Computed values

titania-B, +3.6% [010] uniaxial strain, lateral dimensions fixed
functional: Buckingham (force field)
strain energy per atom: 15.14 meV per atom
uniaxial normal stress (compression negative): 10.57 GPa

BaSrZr₂O₆ in Amm2, no. 38, ε_biax = +1.6% in the (100) plane
functional: MACE-MPA-0 (machine-learned potential)
strain energy per atom: 6.747 meV per atom
mean in-plane stress (negative in compression): 4.204 GPa

Ca₂H₂ClBr in P4mm, no. 99, biaxially strained by -3% in the (001) plane, cell otherwise fixed
functional: PET-MAD-S 1.6+D3(BJ) (machine-learned potential)
strain energy per atom: 12.23 meV per atom
mean in-plane stress (negative in compression): -3.933 GPa

Ru2Cu3 in R-3m, -0.5% biaxial strain in the (0001) plane
functional: CHGNet 0.3.0 (machine-learned potential)
strain energy per atom: 0.465 meV per atom
mean in-plane stress (negative in compression): -1.152 GPa

W₃MoS₈ in Imm2, no. 44, ε_[100] = -3%, uniaxial
functional: LDA
strain energy per atom: 12.83 meV per atom
uniaxial normal stress (compression negative): -8.335 GPa

Mo₃S₄Te₂, ultrathin sheet, uniaxial strain εxx = -1.6%, x ∥ shortest lattice vector
functional: PBEsol
strain energy per atom: 3.212 meV per atom
in-plane uniaxial stress (+ tensile, − compressive): -2.026 N/m

beta-gallia in C2/m, no. 12, +3% [010] uniaxial strain, lateral dimensions fixed
functional: PBE
strain energy per atom: 8.578 meV per atom
uniaxial normal stress (compression negative): 8.502 GPa

Bi2Se in P-3m1, +1% biaxial strain in the (0001) plane, other dimensions held
functional: GFN1-xTB (tight binding)
remark: doubtful: it relaxed to a cell whose proportions differ from the given one's by over 8%
strain energy per atom: 3.258 meV per atom
mean in-plane stress (negative in compression): 1.748 GPa

HgMg₂SeTe₂ in P3m1, no. 156, ε_biax = +1.2% in the (0001) plane
functional: PET-OMAD-S+D3(BJ) (machine-learned potential)
strain energy per atom: 1.703 meV per atom
mean in-plane stress (negative in compression): 0.787 GPa

Pt₃In₅Al in P3m1, no. 156, ε_[0001] = -1.5%, uniaxial
functional: PBEsol
remark: doubtful
strain energy per atom: 1.648 meV per atom

hexagonal lanthanum oxysulfide in P3̄m1, no. 164, +4.5% shear, axes [112̄0] and [11̄00]
functional: MACE-MPA-0 (machine-learned potential)
strain energy per atom: 4.923 meV per atom
shear stress: 1.766 GPa

MnFeNi₂ in Pmmm, no. 47, +1.2% shear, axes [010] and [001]
functional: MEAM (force field)
remark: not the ground state
strain energy per atom: 0.407 meV per atom
shear stress: 0.937 GPa

Co₂PAs₂Cl in P2₁, no. 4, +1.2% shear, axes [001] and [010]
functional: SevenNet-0 (machine-learned potential)
strain energy per atom: 0.323 meV per atom
shear stress: 0.576 GPa

MoSe₂ (molybdenum diselenide), ultrathin sheet, in-plane strain: -1%, biaxial
functional: MACE-MPA-0+D3(BJ) (machine-learned potential)
strain energy per atom: 2.836 meV per atom
mean in-plane 2D stress (positive = tensile): -1.520 N/m

alpha-quartz silicon dioxide, biaxially strained by +1% in the (0001) plane, cell otherwise fixed
functional: PET-OMat-S (machine-learned potential)
strain energy per atom: 0.760 meV per atom
mean in-plane stress (negative in compression): 0.929 GPa

Al₂PSb in P4̄m2, no. 115, ε_[100] = -2.4%, uniaxial
functional: rev-vdW-DF2
strain energy per atom: 4.770 meV per atom
uniaxial normal stress (compression negative): -2.546 GPa

Ga₂AsBi in P4̄m2, no. 115, ε_biax = -0.75% in the (110) plane
functional: AM05
strain energy per atom: 0.676 meV per atom
mean in-plane stress (negative in compression): -0.591 GPa

HoAs (holmium arsenide) in Fm3̄m, no. 225, biaxially strained by +3% in the (110) plane, cell otherwise fixed
functional: PET-OMat-S (machine-learned potential)
remark: not the ground state
strain energy per atom: 23.10 meV per atom
mean in-plane stress (negative in compression): 4.776 GPa

Li₆SiMoO₈ in Pm, no. 6, ε_biax = -1.5% in the (001) plane
functional: PET-OMAD-S (machine-learned potential)
strain energy per atom: 1.855 meV per atom
mean in-plane stress (negative in compression): -1.903 GPa

WMoSe₃Te, ultrathin sheet, uniaxial ΔL/L0 = -0.75% along the in-plane direction orthogonal to a shortest lattice vector
functional: PET-OMAD-S+D3(BJ) (machine-learned potential)
strain energy per atom: 0.589 meV per atom
in-plane uniaxial stress (+ tensile, − compressive): -0.816 N/m

Ge₅Si₉ in Imm2, no. 44, +2.25% shear, axes [100] and [001]
functional: PET-OMat-S (machine-learned potential)
strain energy per atom: 2.317 meV per atom
shear stress: 1.507 GPa

MgSO in R3m, no. 160, biaxially strained by +1.6% in the (0001) plane, cell otherwise fixed
functional: CHGNet 0.3.0 (machine-learned potential)
strain energy per atom: 2.639 meV per atom
mean in-plane stress (negative in compression): 1.454 GPa

Zn4S3Se in P3m1, -2% uniaxial strain along [11-20]
functional: PET-OMat-S (machine-learned potential)
strain energy per atom: 2.309 meV per atom
uniaxial normal stress (compression negative): -1.778 GPa

A15 Ta₃Sn, ε_biax = +2.4% in the (001) plane
functional: MACE-MPA-0 (machine-learned potential)
strain energy per atom: 20.26 meV per atom
mean in-plane stress (negative in compression): 7.036 GPa